Simulation summary

Within G0W0@ωB97X-D3(BJ)//ωB97X-D3(BJ), gaseous GeCl2(NMe2)2 (name: dichlorobis(dimethylamino)germane) is found to have a binding energy of occupied level 13 (counted from the highest, with levels of like energy grouped) of 15.9 eV, a binding energy of occupied level 14 (counted from the highest, with levels of like energy grouped) of 16.4 eV and a binding energy of occupied level 15 (counted from the highest, with levels of like energy grouped) of 17.8 eV.